## hydroxylated bixbyite In2O3(111), with 3.4 bridging OH per nm², Si atom (in Cl5Si2; bonded to 2 Cl and Si, and to 2 O of the surface) of the adsorbed product of the step O-H* + Si2Cl6 → O-Si(SiCl3)Cl2* + HCl (SiCl3 = trichlorosilyl), coverage 0.56 per nm²
r2SCAN+rVV10 results
remark: the product may have lower forms
length of the shortest silicon–chlorine bond: 2.13 Å
distance from Si to its farthest bonded Cl neighbor: 2.23 Å
Si–Si bond length: 2.38 Å
shortest Si–O bond length to the surface: 1.65 Å
d<sub>max</sub>(Si–O_surf): 1.83 Å
height above the topmost non-hydrogen atom of the adsorbate-free surface: 1.2 Å

## hydroxylated SnO<sub>2</sub>(110) surface of rutile carrying 4.7 terminal plus 4.7 bridging OH per nm², Si atom (in Cl5Si2; bonded to 2 Cl and Si, and to O of the surface) of the adsorbed product of the step O-H* + Si2Cl6 → O-Si(SiCl3)Cl2* + HCl (SiCl3 = trichlorosilyl), adsorbate coverage of 0.78 per nm²
r2SCAN+rVV10 results
remark: the product may have lower forms
length of the shortest silicon–chlorine bond: 2.04 Å
distance from Si to its farthest bonded Cl neighbor: 2.07 Å
Si–Si bond length: 2.33 Å
interatomic distance of the Si-O bond (adsorbate to substrate): 1.60 Å
height above the topmost non-hydrogen atom of the adsorbate-free surface: 1.5 Å

## bare W(110) surface, Si atom (bonded to 4 Cl) of intact adsorbed SiCl4, adsorbate coverage of 0.88 per nm²
r2SCAN+rVV10 results
remark: at best metastable, as a reacted form is lower
length of the shortest silicon–chlorine bond: 2.02 Å
distance from Si to its farthest bonded Cl neighbor: 2.05 Å
height above the topmost non-hydrogen atom of the adsorbate-free surface: 3.5 Å